First-principles data

AcBiSe (space group I4/mmm) / DFT (r2SCAN) / width of the photon-energy range with indefinite permittivity 1.72 eV / C*_ab 17 / lightness L* 60 / CIELAB a* 17 / CIELAB b* 3 / minimum plasma energy over polarizations 0.23 eV
BiCdO2I (space group Cmcm, orthorhombic) / hybrid DFT (HSE06) / average volume per atom 21.4 Å^3/atom
PbO (space group R-3) / PBE, averaged at 300 K / average hole effective mass 1.557 mₑ
AgAlP2S6 (space group C2, monoclinic) / DFT (r2SCAN) / conduction-band density of states effective mass 0.46 mₑ / minimum directional electron effective mass 0.35 mₑ / heaviest principal electron mass 0.92 mₑ / vertical energy gap from the conduction band edge to the next band up 1.04 eV / m*_DOS,h 1.04 mₑ / lowest hole effective mass in any crystal direction 0.52 mₑ